{"formula": "Be1 O48 Si21 V2", "sg": "C2", "xc": "r²SCAN+rVV10", "self-trapped hole (STH) binding energy [eV]": 1.02, "hole polaron level above the VBM [eV]": 2.14}
{"formula": "Nb15 Ni8 O48 W1", "sg": "P1", "xc": "r²SCAN+U", "remark": "the magnetic order is undecided", "net spin moment [μB/atom]": 0.04}